Simulation summary

Within r2SCAN, near-interface trivalent silicon (two N back bonds, one O back bond), Si2N2O on Si(001) (3.4 Å into the amorphous Si2N2O from interface 2, total charge 0, reaction: Si-H + HF → Si-F + H2) (remark: one path at one site in one model; not checked against measurements) is found to have a TS energy vs. isolated neutral passivated site + HF(g) of 1.48 eV, an energy of the final state with respect to the neutral passivated site alone and a free HF molecule of -0.73 eV and a reaction energy referenced to isolated reactants, with the products fully separated of -0.99 eV. Within HSE06, a threefold-coordinated As with a dangling bond, bonded to one As, one Ga and one In, near the interface of Al2O3 on the As-terminated In0.5Ga0.5As(001) surface (1.3 Å into the In0.5Ga0.5As from interface 1, the upper As-terminated (001) face of In0.5Ga0.5As against Al2O3, total charge 0, reaction: As-H + HF → As-F + H2) (remark: one path at one site in one model; an end point may not be fully relaxed; more than one step, with one saddle converged; not checked against measurements) is found to have a TS energy vs. isolated neutral passivated site + HF(g) of 1.59 eV.